{"compound": "NdAuAs2", "space_group": "I-4m2", "system": "element: Au", "method": "r2SCAN, with a core hole", "mean Au 4f7/2 core-level binding energy from core-hole calculations [eV]": 85.25, "site-to-site spread in Au 4f7/2 binding energy (max − min) [eV]": 0.00}